Computed values

Calculations on the scandium–vacancy complex (Sc_Mg–V_Mg) in B1 magnesia (charge +2, spin 3/2, about C2v symmetry, nucleus: Mg with 6 O at 2.03 to 2.20 Å, 4.78 Å from the atom with the most spin, mean of 2 alike) with r²SCAN on HSE06 geometries yield a ²⁵Mg quadrupolar coupling constant CQ of 2.71 MHz and a site spin magnetisation (Voronoi-cell integration) of 0.004 electrons.